First-principles data

compound & symmetry & system & theory & remark & result \\
\hline
Si$_3$N$_4$ & P6$_3$/m, No. 176 & (10$\bar{1}$1) face, β-Si3N4-type structure, 15.9 Å slab, relaxed in the 1×1 cell, cut between atomic planes 0.26 Å apart, with N outermost on both sides, for the outermost N atom & DFT-r2SCAN & may depend on the slab's thickness & outward displacement from the bulk site 0.00 Å; lateral displacement from the bulk site 0.27 Å; Bader charge -2.17 e; shortest N-Si distance 1.605 Å \\
bare monoclinic HfO$_2$($\bar{1}$11) & - & reaction HfCp(NMe2)3 → Hf(C5H5)(NMe2)2* + NMe2* (dissociative adsorption), surface cell area 1.31 nm² & HSE06-D3(BJ)//r2SCAN+rVV10 & r2SCAN+rVV10 missed its lab check on barriers; a higher saddle may lie on the way; a more strongly bound state lies off this path; the saddle covers only a later part of the step; the saddle may be that of another motion & activation barrier (from the adsorbed state) 0.73 eV; overall barrier (largest rise from any state to a later one) 0.73 eV \\
alpha-Al2O3 & R-3c & F on O's site next to a vacancy of O, in its lowest form at each charge & DFT-r2SCAN & not checked against measurements & relaxation volume (charge 0) 4.0 Å³ \\
diamond cubic Si & Fd-3m & interstitial O next to interstitial O, charge 0, Cs symmetry, local vibrational mode: the 2nd highest of 4, an asymmetric Si-O-Si stretch & RPBE at r2SCAN's lattice & - & harmonic wavenumber (64-site cell, one k-point) 937 cm-1 \\
Ru(C$_2$H$_5$)(ads) → Ru(ads) + C$_2$H$_5$(ads) on Ru(10$\bar{1}$1) & - & - & optB88-vdW//rev-vdW-DF2 & the same calculation in rev-vdW-DF2 missed its lab check; an earlier saddle may be higher & activation barrier from the adsorbed reactant 0.55 eV \\
Cl⁻ formation from gaseous CH$_3$CCl$_3$ by electron-induced ion-pair dissociation, leaving CH$_3$CCl$_2$⁺ & - & parent molecule: 1,1,1-trichloroethane & PBE0-D3(BJ)//ωB97X-D3(BJ) & not checked against measurements & thermochemical threshold energy at 0 K 7.16 eV \\
electron-induced heterolytic dissociation ScCl$_3$(CO) → ScCl$_3$⁻ + CO⁺ in the gas phase & - & - & CCSD(T)//ωB97X-D3(BJ) & not checked against measurements & thermochemical threshold energy at 0 K 12.98 eV \\
(41-52) twin boundary in WC-type WC & - & - & LAK + Landauer transport & the same calculation in r2SCAN missed its lab check on pure metals' clean boundaries & specific resistance 8.34 fΩ m²; mean electron reflection probability 63.2 %; Landauer conductance per area 0.07587 ×10¹⁵ S/m² \\
aqueous cleavage of the Si-N bond of Si(OSi(OH)3)(OH)2-NHSiH3 (a cluster model of nitride with silica on it) by acid hydrolysis with H3O⁺ & - & explicit solvation by 3 further H2O, 1 mol dm⁻³ etchant, by an associative mechanism & ωB97M-V/SMD//B3LYP-D4 & this method missed its lab check & Gibbs energy of the reactant complex relative to the separated reactants (25 °C) 22.5 kJ/mol; Gibbs energy of the first transition state relative to the separated reactants (Si-O forms, 25 °C) 33.1 kJ/mol; Gibbs energy of the first intermediate relative to the separated reactants (adduct, 25 °C) 19.1 kJ/mol; Gibbs energy of the second intermediate relative to the separated reactants (adduct, 25 °C) 35.6 kJ/mol; Gibbs energy of the third transition state relative to the separated reactants (Si-N breaks, 25 °C) 42.1 kJ/mol; Gibbs energy of the product complex relative to the separated reactants (25 °C) -36.3 kJ/mol \\
a-InGaZnO$_4$ with a surface OH coverage of 6.9 per nm² & - & reaction HfCl4 → HfCl3* + Cl* at a full inhibitor layer of butanethiol (bound by BuSH + OH* → C4H9S* + H2O; 5.2 per nm²), A = 1.16 nm², P = 10 Pa & transition-state theory on HSE06-D3(BJ)//r2SCAN+rVV10 & not checked against measurements; a surface atom is drawn up, over an unknown barrier; from a constrained structure, not a true saddle; in the adsorbed product the ligand only bridges to the surface; one patch of a glass that a learned potential made; the product can fall back, so it assumes a further step that takes 1 s; the slab has a lower form; the top may be a constrained point on the way into the layer; with estimated vibrations & log10 of the net rate per site in s⁻¹, ignoring competing reactions (150 °C) -9.5; log10 of the net rate per site in s⁻¹, ignoring competing reactions (250 °C) -10.3; log10 of the net rate per site in s⁻¹, ignoring competing reactions (350 °C) -10.9 \\
gaseous Mo(CO)4(PMe3)⁻ & - & anion of: tetracarbonyl(trimethylphosphine)molybdenum & ωB97M-V//ωB97X-D3(BJ) & - & ground-state spin multiplicity 2 \\
Ru adatom on pseudomorphic 2 ML Pt/Ir(111) & - & - & r2SCAN+rVV10 & the added element's arrangement is assumed & distance to the nearest Pt atom (at its lowest site) 2.50 Å; height above the clean surface's outermost atom (at its lowest site) 1.94 Å; Bader charge (at its lowest site) 0.57 e; magnitude of its Hirshfeld spin moment (at its lowest site) 3.01 μB; energy in the hcp hollow less that in the fcc hollow 0.051 eV \\
SiH$_2$F* dissociation to SiHF* and H* on Mo/Si-terminated t-MoSi$_2$(110) & - & - & RPBE//rev-vdW-DF2 & not checked against measurements & reaction energy (each species adsorbed separately) 0.00 eV \\
otherwise H-passivated Ge(001)-2×1 surface & - & reaction SiH2Cl2(g) → SiH2Cl* + Cl* (dissociative adsorption) at the two atoms of one dimer (bare Ge and bare Ge), surface cell area 2.56 nm² & r2SCAN+rVV10 & - & zero-point correction to the activation barrier (from the adsorbed state) -0.02 eV; zero-point correction to the transition-state energy (relative to the separated reactants) -0.01 eV; zero-point correction to the adsorption energy before reaction 0.01 eV; zero-point correction to the reaction energy (from the separated reactants to the product) 0.01 eV \\
dried non-crystalline SiO$_2$ with strained, surface-exposed Si and free OH at an areal density of 1.4 nm⁻² & - & surface Si atom (bonded to 4 O, and to O of the adsorbate; 1.4 Å below the adsorbate-free surface's top heavy atom) beside intact adsorbed RuO4, at a coverage of 0.69/nm² & PBEsol ΔSCF on r2SCAN+rVV10 geometries & its lab check passed, but had no case like this; one small patch, and a learned potential made the glass; the surface is metastable, as it has a lower form & core-level Si 2p3/2 binding energy (from the vacuum level of the adsorbate-free surface, calibrated to one measured line) 109.13 eV; core-level Si 2p3/2 binding-energy shift (relative to the substrate's own line) 0.56 eV \\
gas-phase EI fragmentation pathway CdCl$_2$ + e⁻ → CdCl + Cl⁺ + 2e⁻ & - & - & ωB97M-V//ωB97X-D3(BJ) & not checked against measurements & thermochemical threshold energy at 0 K 16.95 eV \\
AlN & F$\bar{4}$3m, No. 216 & substitutional Mn on the Al site at the (111) intrinsic stacking fault, q = -1 & DFT-r2SCAN & - & Bader charge of Mn (on the site nearest the fault plane) 1.29 e; distance from Mn to its nearest atom (on the site nearest the fault plane) 2.041 Å; Bader charge of Mn (far from the fault) 1.27 e; distance from Mn to its nearest atom (far from the fault) 2.042 Å \\
the gas-phase reaction Pd(dmp)2 → Pd(dmp) + dmp & - & dmp: 3-dimethylaminopropyl & a collision-limit estimate on ωB97M-V//PBE0-D3(BJ) & not checked against measurements; unsure, as CCSD(T) disagrees & log10 of an upper bound on the high-pressure rate constant in s⁻¹ (200 °C) -13.8; log10 of an upper bound on the high-pressure rate constant in s⁻¹ (300 °C) -7.4; log10 of an upper bound on the high-pressure rate constant in s⁻¹ (400 °C) -2.9 \\
clean cobalt (0001) surface & - & bis(cyclopentadienyl)dihydridomolybdenum adsorbed, 0.84 nm² surface unit cell & transition-state theory on r2SCAN+rVV10 & crowded by its periodic images; the adsorbed molecule has a nearly broken bond & Arrhenius activation energy of molecular desorption (250 °C) 2.13 eV; log10 of the prefactor of molecular desorption in s⁻¹ (250 °C) 17.8; log10 of the rate constant of molecular desorption in s⁻¹ (150 °C) -7.6; log10 of the rate constant of molecular desorption in s⁻¹ (250 °C) -2.7; log10 of the rate constant of molecular desorption in s⁻¹ (350 °C) 0.6; log10 of the rate constant of molecular desorption in s⁻¹ (450 °C) 2.9 \\
the gas-phase dissociative ionization e⁻ + GeCl4(PMe3) → GeCl4⁺ + PMe3 + 2 e⁻ & - & - & r2SCAN-D4//ωB97X-D3(BJ) & not checked against measurements & thermochemical threshold energy at 0 K 11.56 eV \\
amorphous HfO2 on amorphous InGaZn4O7 & - & In atom (bonded to 5 O at 2.06 to 2.28 Å; 1.6 Å into the amorphous InGaZn4O7 from the interface) in a stack & r2SCAN ΔSCF on HSE06 geometries & atoms' shifts narrowly missed their lab check; one small model of the interface & core-level In 3d binding-energy shift (relative to the mean line inside the amorphous InGaZn4O7) -0.26 eV \\
H_i close to the Si(001)–Si$_3$N$_4$ boundary & - & 2.1 Å from interface 1 into the Si, q = +1: bonded to 1 Si, q = -1: bonded to 1 Si & TASK & one site in one model; its depth differs with its charge; the same calculation in HSE06 missed its lab check & effective correlation energy U (charge 0) 0.94 eV \\
gas-phase dissociative ionization e⁻ + WCp(NO) → W(NO)⁺ + Cp + 2 e⁻ & - & - & B2GP-PLYP-D3(BJ)//ωB97X-D3(BJ) & not checked against measurements; a ground state's spin is unsure; spin-contaminated & thermochemical threshold energy at 0 K 12.59 eV \\
Ta_ad on free-standing ML 2H-WSe$_2$ & - & - & r2SCAN+rVV10 & the same atoms are lower as another defect; not checked against measurements & binding energy of the free neutral atom to the sheet (positive if bound) 2.68 eV \\